DFT results

SiO2(101) (α-cristobalite, OSiMe3: 2.4 nm⁻², OH: 2.4 nm⁻²), surface C atom (bonded to 3 H and Si; 1.9 Å below the surface's top heavy atom; one of 2 alike) | PBEsol ΔSCF on r2SCAN+rVV10 geometries (remark: its lab check passed, but had no case like this; one of several forms of this termination) | C 1s core-electron binding energy (CEBE) relative to vacuum after calibration to a single measured line 288.60 eV